Simulation summary

At the PBE level, Ti [Fm-3m] shows an elastic constant C44 of 58.40 GPa.

According to non-SCC DFTB (tight binding), silica [I4₁/amd] has an energy relative to the I-42d structure of 311.8 meV/atom.

According to LDA, MnAs [P63/mmc] has a net magnetic moment of 1.12 μB/atom. When MnAs (P63/mmc) is measured, the saturation moment per atom is 1.7 μB (NiAs type).

According to PBE+U, O₇PbSnV₂ [Ima2] has a volume of 12.5 Å³/atom.

According to PBE, O₈Si₃Zr [P2/m] has a transverse speed of sound in a polycrystal of 5.787 km/s and an elastic Debye temperature of 911.2 K.

At the PET-MAD-S 1.6 (machine-learned potential) level, Bi₄CaCd₄Sr [P2/m] (-1.5% isotropic strain within the (001) plane) shows a volume of 31.3 Å³/atom.

At the PET-MAD-S 1.6 (machine-learned potential) level, hafnium titanate [I-4m2] (-0.75% isotropic strain within the (001) plane) shows a lowest optical phonon at the zone centre (negative if imaginary) of -118.6 cm⁻¹.

According to PBEsol, La2Zr2O7 [Fd-3m] (+1% uniaxial strain along [111], other dimensions held) has a mean electron effective mass of 0.97 m_e.